HgIn2Se4 (I-4) (carriers: holes) was studied in a calculation of masses (PBEsol's bands fitted to HSE06's, with spin-orbit coupling), where its assured HSE06 complexity factor for holes equals 0.7 and its minimum vertical separation between the two highest valence bands near the VBM (HSE06) equals 0.08 eV.
hexagonal lead(II) iodide (PbI2) (P63/mmc) (carriers: holes) was studied in a calculation of masses (PBEsol's bands fitted to HSE06's, with spin-orbit coupling), where its assured HSE06 complexity factor for holes equals 0.8 and its minimum vertical separation between the two highest valence bands near the VBM (HSE06) equals 0.33 eV.
tetragonal CuInGeSe4 (I-4) (carriers: holes) was studied in a calculation of masses (PBEsol's bands fitted to HSE06's, with spin-orbit coupling), where its assured HSE06 complexity factor for holes equals 1.3 and its minimum vertical separation between the two highest valence bands near the VBM (HSE06) equals 0.00 eV.
Within a calculation of masses (PBEsol's bands fitted to HSE06's, with spin-orbit coupling), rhombohedral LiAsTe2 (R-3m) (carriers: holes) is found to have an assured HSE06 complexity factor for holes of 10.7 and a minimum vertical separation between the two highest valence bands near the VBM (HSE06) of 0.44 eV.